First-principles data

Ge5SiN8 (I-4), O substituting for N (next to 2 Ge and 1 Si), 6.25% O by DFT-PBEsol → total spin moment per cell 0.926 μ_B, max. atomic spin moment ms 0.195 μ_B